Calculations on PtPdMn2 (C2/m) with SevenNet-0 (machine-learned potential) (remark: not the ground state) yield a lowest optical-branch frequency at the BZ center (negative for an imaginary mode) of 84.24 1/cm.
Calculations on Ti2Ni2GeSi3 (Pm) with LDA yield a density of states within about 0.2 eV of the Fermi energy of 0.586 states/eV per atom.
Calculations on ordered In0.4Ga0.6As (C2) ([100] axis strained by -3.6%, remaining dimensions unchanged) with SevenNet-l3i5 (machine-learned potential) yield an energy difference ΔE with respect to the unstrained lattice of 9.510 meV atom⁻¹ and a uniaxial stress (+ tensile, − compressive) of -3.265 GPa.
Calculations on BiSb (R3m) (+3% biaxial strain in the (11-20) plane) with PBE yield an average volume per atom of 36 Å³/atom.